Calculated properties

Task: estimate the r2SCAN result for orthorhombic ordered Sc$_{0.6}$Ga$_{0.4}$N (Immm, no. 71).
Answer: shear modulus (VRH average) 119.2 GPa, Young's modulus E in the Hill approximation 302.8 GPa, Hill-averaged Poisson ratio 0.270, longitudinal acoustic velocity (polycrystalline average) 8.378 km s⁻¹, shear sound speed (polycrystalline) 4.701 km s⁻¹ and Debye temperature from elastic constants 709.0 K